DFT results

Task: estimate the r2SCAN, with independent particles result for the tantalum niobium carbide TaNb2C3 (C2/m) (gap: HSE06, wavelength: 343, period: 94, width: 28, height: 141).
Answer: n (film, λ = 343 nm) 3.44 and imaginary part of the film's refractive index at 343 nm 1.67